{"compound": "LaCrOS2", "space_group": "Pnma", "method": "r²SCAN", "rms displacement at 298 K (O, a) [Å]": 0.073, "rms displacement at 298 K (O, b) [Å]": 0.079, "rms displacement at 298 K (O, c) [Å]": 0.085, "rms displacement at 298 K (S, a) [Å]": 0.079, "rms displacement at 298 K (S, b) [Å]": 0.080, "rms displacement at 298 K (S, c) [Å]": 0.078}
{"compound": "YVO₃", "space_group": "Pnma", "method": "r2SCAN+U", "rms displacement at 298 K (Y, a) [Å]": 0.061, "rms displacement at 298 K (Y, b) [Å]": 0.069, "rms displacement at 298 K (Y, c) [Å]": 0.067, "rms displacement at 298 K (V, a) [Å]": 0.056, "rms displacement at 298 K (V, b) [Å]": 0.056, "rms displacement at 298 K (V, c) [Å]": 0.058}
{"compound": "MnFe₃O₅", "space_group": "Cmcm", "method": "r2SCAN+U", "rms displacement at 298 K (Mn, a) [Å]": 0.078, "rms displacement at 298 K (Mn, b) [Å]": 0.081, "rms displacement at 298 K (Mn, c) [Å]": 0.105, "rms displacement at 298 K (Fe, a) [Å]": 0.068, "rms displacement at 298 K (Fe, b) [Å]": 0.071, "rms displacement at 298 K (Fe, c) [Å]": 0.071}
{"compound": "Sr₃Fe₂O₄Cl₂", "space_group": "I4/mmm", "method": "r2SCAN+U", "rms displacement at 298 K (Cl, c) [Å]": 0.105, "rms displacement at 298 K (Cl, perpendicular to c) [Å]": 0.110}
{"compound": "K2Mg3Cl8", "space_group": "C2/m", "method": "r2SCAN+rVV10", "rms displacement at 298 K (Cl, a) [Å]": 0.143, "rms displacement at 298 K (Cl, b) [Å]": 0.138, "rms displacement at 298 K (Cl, c) [Å]": 0.138}
{"compound": "saltonseaite (K₃NaMnCl₆)", "space_group": "R-3c", "method": "r2SCAN+U+rVV10", "rms displacement at 298 K (Cl, c) [Å]": 0.132, "rms displacement at 298 K (Cl, perpendicular to c) [Å]": 0.140}
{"compound": "Ga2S3", "space_group": "I41md", "method": "r2SCAN+rVV10", "rms displacement at 298 K (Ga, c) [Å]": 0.110, "rms displacement at 298 K (Ga, perpendicular to c) [Å]": 0.109, "rms displacement at 298 K (S, c) [Å]": 0.112, "rms displacement at 298 K (S, perpendicular to c) [Å]": 0.129}
{"compound": "Sm₃AgSiS₇", "space_group": "P6₃", "method": "r²SCAN", "rms displacement at 298 K (S, c) [Å]": 0.087, "rms displacement at 298 K (S, perpendicular to c) [Å]": 0.089}
{"compound": "monoclinic yttrium oxytungstate", "method": "r²SCAN", "rms displacement at 298 K (Y, a) [Å]": 0.068, "rms displacement at 298 K (Y, b) [Å]": 0.064, "rms displacement at 298 K (Y, c) [Å]": 0.064, "rms displacement at 298 K (W, a) [Å]": 0.057, "rms displacement at 298 K (W, b) [Å]": 0.052, "rms displacement at 298 K (W, c) [Å]": 0.053}
{"compound": "magnesium diselenite (MgSe₂O₅)", "space_group": "Pbcn", "method": "r²SCAN", "rms displacement at 298 K (O, a) [Å]": 0.106, "rms displacement at 298 K (O, b) [Å]": 0.095, "rms displacement at 298 K (O, c) [Å]": 0.116}
{"compound": "magnesium ferrite (MgFe₂O₄)", "space_group": "Cmcm", "method": "r2SCAN+U", "rms displacement at 298 K (Mg, a) [Å]": 0.075, "rms displacement at 298 K (Mg, b) [Å]": 0.077, "rms displacement at 298 K (Mg, c) [Å]": 0.145, "rms displacement at 298 K (Fe, a) [Å]": 0.066, "rms displacement at 298 K (Fe, b) [Å]": 0.065, "rms displacement at 298 K (Fe, c) [Å]": 0.066}
{"compound": "cubanite (CuFe2S3)", "space_group": "Pnma", "method": "r²SCAN", "rms displacement at 298 K (Cu, a) [Å]": 0.115, "rms displacement at 298 K (Cu, b) [Å]": 0.125, "rms displacement at 298 K (Cu, c) [Å]": 0.121, "rms displacement at 298 K (Fe, a) [Å]": 0.104, "rms displacement at 298 K (Fe, b) [Å]": 0.100, "rms displacement at 298 K (Fe, c) [Å]": 0.098}
{"compound": "Ba₂Zr₃O₈", "space_group": "C2/m", "method": "r²SCAN", "rms displacement at 298 K (O, a) [Å]": 0.092, "rms displacement at 298 K (O, b) [Å]": 0.090, "rms displacement at 298 K (O, c) [Å]": 0.088}
{"compound": "Sn2OF5", "space_group": "C2/m", "method": "r²SCAN", "rms displacement at 298 K (F, a) [Å]": 0.128, "rms displacement at 298 K (F, b) [Å]": 0.145, "rms displacement at 298 K (F, c) [Å]": 0.133}
{"compound": "LaPdIn2", "space_group": "Cmcm", "method": "r²SCAN", "rms displacement at 298 K (La, a) [Å]": 0.097, "rms displacement at 298 K (La, b) [Å]": 0.104, "rms displacement at 298 K (La, c) [Å]": 0.104, "rms displacement at 298 K (Pd, a) [Å]": 0.098, "rms displacement at 298 K (Pd, b) [Å]": 0.109, "rms displacement at 298 K (Pd, c) [Å]": 0.103}
{"compound": "yttrium barium cuprate (Ba₂YCu₃O₇)", "space_group": "Pmmm", "method": "r²SCAN", "rms displacement at 298 K (Ba, a) [Å]": 0.078, "rms displacement at 298 K (Ba, b) [Å]": 0.075, "rms displacement at 298 K (Ba, c) [Å]": 0.081, "rms displacement at 298 K (Y, a) [Å]": 0.066, "rms displacement at 298 K (Y, b) [Å]": 0.067, "rms displacement at 298 K (Y, c) [Å]": 0.071}
{"compound": "Co₃TeO₈", "space_group": "P6₃mc", "method": "r2SCAN+U", "rms displacement at 298 K (Co, c) [Å]": 0.056, "rms displacement at 298 K (Co, perpendicular to c) [Å]": 0.051, "rms displacement at 298 K (Te, c) [Å]": 0.047, "rms displacement at 298 K (Te, perpendicular to c) [Å]": 0.052, "rms displacement at 298 K (O, c) [Å]": 0.069, "rms displacement at 298 K (O, perpendicular to c) [Å]": 0.064}
{"compound": "Li₃GaSiO₅", "space_group": "Pna2₁", "method": "r²SCAN", "rms displacement at 298 K (Li, a) [Å]": 0.102, "rms displacement at 298 K (Li, b) [Å]": 0.101, "rms displacement at 298 K (Li, c) [Å]": 0.107, "rms displacement at 298 K (Ga, a) [Å]": 0.068, "rms displacement at 298 K (Ga, b) [Å]": 0.073, "rms displacement at 298 K (Ga, c) [Å]": 0.070}
{"compound": "BaSr₂Ge₃O₉", "space_group": "P-1", "method": "r²SCAN", "rms displacement at 298 K (Ba, a) [Å]": 0.127, "rms displacement at 298 K (Ba, b) [Å]": 0.112, "rms displacement at 298 K (Ba, c) [Å]": 0.084, "rms displacement at 298 K (Sr, a) [Å]": 0.092, "rms displacement at 298 K (Sr, b) [Å]": 0.090, "rms displacement at 298 K (Sr, c) [Å]": 0.088}
{"compound": "CsRbCa2Bi2", "space_group": "P4mm", "method": "r2SCAN+rVV10", "rms displacement at 298 K (Cs, c) [Å]": 0.154, "rms displacement at 298 K (Cs, perpendicular to c) [Å]": 0.185, "rms displacement at 298 K (Rb, c) [Å]": 0.173, "rms displacement at 298 K (Rb, perpendicular to c) [Å]": 0.211, "rms displacement at 298 K (Ca, c) [Å]": 0.150, "rms displacement at 298 K (Ca, perpendicular to c) [Å]": 0.121}
{"compound": "BaGeOF₄", "space_group": "Pbcm", "method": "r²SCAN", "rms displacement at 298 K (O, a) [Å]": 0.094, "rms displacement at 298 K (O, b) [Å]": 0.097, "rms displacement at 298 K (O, c) [Å]": 0.084, "rms displacement at 298 K (F, a) [Å]": 0.119, "rms displacement at 298 K (F, b) [Å]": 0.105, "rms displacement at 298 K (F, c) [Å]": 0.116}
{"compound": "BaFe(SO₄)₂", "space_group": "P-1", "method": "r2SCAN+U", "rms displacement at 298 K (Ba, a) [Å]": 0.102, "rms displacement at 298 K (Ba, b) [Å]": 0.101, "rms displacement at 298 K (Ba, c) [Å]": 0.095, "rms displacement at 298 K (Fe, a) [Å]": 0.094, "rms displacement at 298 K (Fe, b) [Å]": 0.093, "rms displacement at 298 K (Fe, c) [Å]": 0.087}
{"compound": "Al₄SnS₇", "space_group": "Pmn2₁", "method": "r²SCAN", "rms displacement at 298 K (S, a) [Å]": 0.112, "rms displacement at 298 K (S, b) [Å]": 0.120, "rms displacement at 298 K (S, c) [Å]": 0.116}
{"compound": "NaTbO₂", "space_group": "I4₁/amd", "method": "r²SCAN", "rms displacement at 298 K (Na, c) [Å]": 0.197, "rms displacement at 298 K (Na, perpendicular to c) [Å]": 0.081, "rms displacement at 298 K (Tb, c) [Å]": 0.067, "rms displacement at 298 K (Tb, perpendicular to c) [Å]": 0.066, "rms displacement at 298 K (O, c) [Å]": 0.085, "rms displacement at 298 K (O, perpendicular to c) [Å]": 0.075}